Calculated properties

PBEsol gives the (100) facet of Pt₃IrSi₂ (space group P4̄m2) an E_surf of 2.12 J/m2.

a learned potential (on structures that it relaxed and DFT didn't) predicts that V₅Ta₅Rb₆O₂₈ (space group Cm) (ion: Cu, by: interstitial, directions: 1) has a MLFF-predicted migration energy Em of Cu_i along the easiest route of 3.11 eV.